Simulation summary

With r²SCAN, we obtain for C5FeSe5 (C2/c) a hole mass (harmonic mean over directions) of 1.204 m_e.

With vdW-DF3-opt2, we obtain for hcp Ar (P6_3/mmc) a hole mass (harmonic mean over directions) of 2.682 m_e, a shear modulus (Hill average) of 2.22 GPa, a Young's modulus (Hill average) of 5.63 GPa, an elastic constant C11 of 7.27 GPa and an elastic constant C12 of 3.08 GPa. Measurements on Ar (solid, Fm-3m) find a shear modulus of 1 GPa (76.8 K, Hill average of single-crystal elastic constants) and a Young's modulus of 3.5 GPa (0 K).

With PBEsol, we obtain for Au3HfNaTe4 (P-43m) ((001)-plane biaxial strain: +1.2%) a hole mass (harmonic mean over directions) of 0.302 m_e, an energy relative to the unstrained cell of 1.293 meV/atom and a mean in-plane stress, positive in tension of 0.593 GPa.

With LDA, we obtain for GaNaSTe (Ima2) (at 4.5 GPa) a hole mass (harmonic mean over directions) of 0.679 m_e.

Calculations on AgI5In4 (R-3m) with r²SCAN yield a hole mass (harmonic mean over directions) of 0.327 m_e, a shear modulus (Hill average) of 3.58 GPa, a Young's modulus (Hill average) of 10.11 GPa, an elastic constant C11 of 20.66 GPa and an elastic constant C12 of 17.80 GPa.

Calculations on C28H24N2O4S4 (P-1) (at 2 GPa) with rVV10 (remark: doubtful: the cell isn't fully relaxed) yield a hole mass (harmonic mean over directions) of 7.490 m_e.

Calculations on an ultrathin sheet of ordered SnSe0.5Te0.5 with LDA yield a hole mass (harmonic mean over directions) of 0.195 m_e.

Calculations on C4H6N4O3S2 (P-1) with rVV10 (remark: doubtful) yield a hole mass (harmonic mean over directions) of 5.555 m_e.

With TASK, we obtain for C2H7N3O2 (P-1) (remark: doubtful) a hole mass (harmonic mean over directions) of 3.961 m_e.

Calculations on Al2O6Te (P-31m) (ε_biax = +3% in the (11-20) plane, all other strains zero) with PBEsol yield a hole mass (harmonic mean over directions) of 0.694 m_e, an energy relative to the unstrained cell of 26.71 meV/atom and a mean in-plane stress, positive in tension of 14.59 GPa.

With PBEsol, we obtain for ordered W0.75Mo0.25O3 (Pmmm) (ε_biax = +1.6% in the (010) plane, all other strains zero) (remark: doubtful: the gap is so narrow that the bands may be inverted) a hole mass (harmonic mean over directions) of 1.748 m_e.

With r²SCAN, we obtain for HOY (F-43m) (same cell size and shape as LaOH) a hole mass (harmonic mean over directions) of 1.704 m_e.

Calculations on O6Pd2SeTe (Cm) (+2% uniaxial strain parallel to [010]) with rVV10 (remark: doubtful) yield a hole mass (harmonic mean over directions) of 2.538 m_e.

Calculations on AlCsTe2 (C2/c) with TASK yield a hole mass (harmonic mean over directions) of 1.161 m_e.

Calculations on higher manganese silicide Mn4Si7 (-0.8% uniaxial strain parallel to [001]) with AM05 yield a hole mass (harmonic mean over directions) of 1.832 m_e.

With LDA (VWN), we obtain for KO3Ta (Pm-3m) (remark: doubtful) a hole mass (harmonic mean over directions) of 1.454 m_e.

With HSE06, we obtain for Bi2O6W (Aea2) (ε_biax = -4.5% in the (001) plane, all other strains zero) (remark: doubtful) a hole mass (harmonic mean over directions) of 1.626 m_e.

Calculations on Cd5ZnSTe5 (Pmm2) with r²SCAN yield a hole mass (harmonic mean over directions) of 0.230 m_e and a median energy of the optical transitions of 4.771 eV.

With r2SCAN+rVV10, we obtain for AsBrC (R3m) a hole mass (harmonic mean over directions) of 1.003 m_e.

With PBEsol+D3(BJ), we obtain for Ag6SbPS6 (R3) (remark: doubtful: the gap is so narrow that the bands may be inverted) a hole mass (harmonic mean over directions) of 0.379 m_e.

Calculations on C28H12F4N4O2S2 (P-1) with HSE06+D3(BJ) (remark: doubtful) yield a hole mass (harmonic mean over directions) of 1.540 m_e.

Calculations on Na3P (Pm-3m) with optB88-vdW yield a hole mass (harmonic mean over directions) of 1.399 m_e.

Calculations on NaNbO6W (P-42_1m) ((001)-plane biaxial strain: -0.5%) with r²SCAN yield a hole mass (harmonic mean over directions) of 3.176 m_e, an energy relative to the unstrained cell of 0.659 meV/atom and a mean in-plane stress, positive in tension of -1.458 GPa.

With N12, we obtain for O8P2Zn3 (P-1) a hole mass (harmonic mean over directions) of 2.092 m_e.